Calculated properties

compound	system	functional	remark	result
layer of I adatoms on the Si-terminated (112) surface of tetragonal MoSi2	1.24 nm² of surface per periodic cell	r2SCAN+rVV10//rev-vdW-DF2	not checked against measurements; the surface itself rearranges	mean reaction energy per adsorbate for forming the adlayer from I2(g), at 5.6 nm⁻² -1.46 eV; mean reaction energy per adsorbate for forming the adlayer from I2(g), at 6.5 nm⁻² -1.37 eV; mean reaction energy per adsorbate for forming the adlayer from I2(g), at 7.3 nm⁻² -1.31 eV; mean reaction energy per adsorbate for forming the adlayer from I2(g), at 8.1 nm⁻² -1.19 eV; mean reaction energy per adsorbate for forming the adlayer from I2(g), at 8.9 nm⁻² -0.98 eV; mean reaction energy per adsorbate for forming the adlayer from I2(g), at 9.7 nm⁻² -0.82 eV
non-crystalline In–Ga–Zn oxide with [In]:[Ga]:[Zn] = 2:1:2	In atom (neighbours O at 2.14, 2.21, 2.24, 2.26 and 2.26 Å; nearest metal Zn at 2.95 Å; 4.81 Å from the defect) at an O vacancy holding one H (charge 0; as H on metal; the missing O was bonded to 3 In and 1 Ga; nearest metals Ga at 1.8 Å, In at 2.4 Å, In at 2.5 Å, In at 2.6 Å and Ga at 3.4 Å)	LAK on r2SCAN geometries	not checked against measurements; a learned potential made the glass; it may ionize in a larger cell; the isotropic part lacks core polarization; this form is never the stable one in HSE06	¹¹⁵In Fermi contact hyperfine coupling 35.2 MHz; smallest-magnitude principal value of the ¹¹⁵In hyperfine tensor 34.4 MHz; A_mid(¹¹⁵In) (hyperfine principal value of intermediate magnitude) 34.6 MHz; ¹¹⁵In HFCC (largest-magnitude principal component) 36.6 MHz
Si substituting for Sc at the Al3Sc(111)/N-terminated WC-type TaN(0001) coincidence interface	energetically preferred site, 0.87 nm² of interface per solute atom, 1:4 surface cells matched at 0°, mismatch strain of -1.6% and -1.6% taken up by TaN	DFT (r2SCAN)	an idealized interface, with no sites tried inside the TaN	distance between the silicon solute and its closest aluminum neighbor 2.59 Å; distance between the silicon solute and its closest nitrogen neighbor 3.52 Å; net Bader charge of the Si solute -1.70 e; volume of the Voronoi polyhedron around the Si solute 16.2 Å³
non-crystalline In–Ga–Zn oxide with [In]:[Ga]:[Zn] = 3:1:1	O atom (neighbours In at 2.10 Å (which has 5 O), In at 2.12 Å (6 O), In at 2.12 Å (5 O); 2.23 Å from the defect) at an O vacancy (charge +2; the missing O was bonded to 3 In; nearest metals In at 2.2 Å, In at 2.2 Å, In at 2.7 Å, In at 3.4 Å and In at 3.6 Å)	HSE06 on r2SCAN geometries	such values missed their lab check; a learned potential made the glass; includes a lasting rearrangement of the glass	electric quadrupole coupling constant C_Q of the O-17 nucleus 5.73 MHz; asymmetry η_Q of the quadrupole coupling tensor 0.25